When Sc2MoSi2 [Immm] is calculated with DFT-r2SCAN, the density ρ is 4.64 g cm⁻³, the energy relative to competing phases is 138 meV atom⁻¹, the cohesive energy is 5.23 eV per atom and the density of states at the Fermi level is 0.54 per eV per atom.
We ran DFT-r2SCAN on MgZn3AlAsS4 [P1] and found that its density ρ is 3.59 g cm⁻³, its energy relative to competing phases is 21 meV atom⁻¹ and its cohesive energy is 3.47 eV per atom.